Computed values

Compound	Symmetry	System	Method	Remark	Surface energy [J/m2]	experiment
C54-TiSi2	-	(001)-oriented surface, film 10.6 angstroms in thickness	CHGNet 0.3.0 (machine-learned potential)	-	0.97	-
dhcp Pd	-	(0001)-oriented surface, film 11.3 angstroms in thickness	MEAM (force field)	-	1.40	Pd (fcc, Fm-3m): mean surface energy = 2.1 J/m²
delta-WN	P-6m2	(11-20)-oriented surface, film 5.7 angstroms in thickness	PW91	doubtful: it includes the strain energy of another functional's geometry	1.80	-
hexagonal GaN	-	(10-10)-oriented surface, film 8.3 angstroms in thickness	Stillinger-Weber (force field)	-	2.09	-